| crystal | space group | case | theory | remark | result | experiment |
|---|---|---|---|---|---|---|
| Rb₆Cu₄Pd₅S₁₂ | C2/m | - | HSE | - | calculated bandgap 1.51 eV | - |
| IrTaO₄ | I4₁md | - | r²SCAN | - | E_form -2.06 eV per atom | - |
| Th₂C₂Sb | C2/c | - | r²SCAN | - | D_calc 9.09 g cm⁻³; E_hull (compound itself excluded from the hull) -54 meV/atom; cohesive energy Ec 6.66 eV per atom; Fermi-level density of states 0.19 per eV per atom | - |
| Fe₂SiO₅ | I4₁/amd | - | r²SCAN | - | D_calc 4.06 g cm⁻³; E_hull (compound itself excluded from the hull) 85 meV/atom; cohesive energy Ec 5.63 eV per atom | - |
| rock-salt BaS | Fm-3m | - | the RPA on formation and cohesion (on r2SCAN's orbitals) | - | RPA formation energy -2.44 eV per atom; RPA atomization energy per atom 4.70 eV per atom | formation enthalpy -465 kJ/mol (293 K), cohesive energy 217.6 kcal/mol (experimental atomization energy per formula unit) |
| YAl3O6 | Pc | - | r²SCAN | - | D_calc 4.68 g cm⁻³; cohesive energy Ec 6.50 eV per atom | - |
| ScRhB | Pbam | - | r²SCAN | - | modulus of elasticity in shear 102 GPa; Young's modulus E 258 GPa | - |
| Ga₂SiN₃ | C2/m | - | r²SCAN | - | atomic volume 11.7 Å³ per atom | - |
| Mg₂Hf₂VN₅ | C2/m | - | r²SCAN | - | E_form -1.56 eV per atom | - |
| YCuNiS₄ | P3m1 | - | r2SCAN+rVV10 | - | calculated direct gap Eg^dir 0.35 eV | - |
| TaFe₂C (110) | I4/mmm | - | r²SCAN | - | E_surf 2.28 J m-2 | - |
| ThN | P6₃/mmc | - | r²SCAN | - | total magnetic moment per atom 0.00 μB per atom | - |
| Pb₃Cu₈O₁₆ | P4̄ | double counting: following, bands: r2scan, kelvin: 600 | r2SCAN+DMFT at 600 K, paramagnetic | - | paramagnetic DMFT band gap 0.0 eV; DMFT mass enhancement 1.23; Sommerfeld coefficient γ per formula unit from DMFT 30.3 mJ/(mol K²); DMFT long-time local moment along one axis in the paramagnetic state, maximum over sites 0.12 Bohr magnetons; max. local √⟨m_z²⟩ (DMFT) 0.82 Bohr magnetons | - |
| KBiTc₂O₆ | R3 | - | HSE | - | calculated bandgap 2.33 eV | - |
| SrMo₂O₇ | P1 | - | r²SCAN | - | atomic volume 14.4 Å³ per atom | - |
| CaSn(CO₃)₂ | P2₁ | - | r²SCAN | - | total magnetic moment per atom 0.00 μB per atom | - |
| FeAuSi₂ | P4/mmm | - | r²SCAN | - | E_form -0.09 eV per atom | - |
| MnRh₃Sb₄ | P2/m | - | r2SCAN+rVV10 | - | total magnetic moment per atom 0.00 μB per atom | - |
| W₃C₂ | Amm2 | - | r²SCAN | - | total magnetic moment per atom 0.00 μB per atom | - |
| Sc2Te3 | C2/m | no spin | r2SCAN+rVV10 | - | E_form -1.38 eV per atom | - |
| In₅C₁₀F₈ | P1̄ | no spin | r2SCAN+rVV10 | - | atomic volume 13.9 Å³ per atom | - |
| CoMnSe₃ | P1 | - | r2SCAN+rVV10 | - | atomic volume 18.6 Å³ per atom | - |
| Y2TaTe5 | Pnma | - | r2SCAN+rVV10 | the magnetic order is undecided | total magnetic moment per atom 0.12 μB per atom | - |
| BaIn₂Ge₆As₂ | R3̄m | - | r²SCAN | - | atomic volume 26.1 Å³ per atom | - |
| K₄LiSn₂N₃ | P31m | - | r²SCAN | - | E_form -0.02 eV per atom | - |
| Ti₂SnO₄ | P2₁/c | - | r2SCAN+U+rVV10 | - | atomic volume 11.9 Å³ per atom | - |
| Mg₃B₆C₈ | C222₁ | - | r²SCAN | - | E_form -0.17 eV per atom | - |
| In₄As₂Se₃ | Imm2 | - | r2SCAN+rVV10 | - | D_calc 5.37 g cm⁻³; E_hull (compound itself excluded from the hull) 16 meV/atom; cohesive energy Ec 3.28 eV per atom | - |
| Zn₂CrS₄ | Cm | - | r2SCAN+rVV10 | the magnetic order is undecided | total magnetic moment per atom 0.32 μB per atom | - |
| CrSn₃P₄ | P4/mmm | - | r2SCAN+rVV10 | - | total magnetic moment per atom 0.00 μB per atom | - |
| MnZr₃N₅ | C2/m | - | r²SCAN | - | E_form -1.44 eV per atom | - |
| Cr₃Ni₃Pd | Pbcm | - | r²SCAN | - | E_form 0.04 eV per atom | - |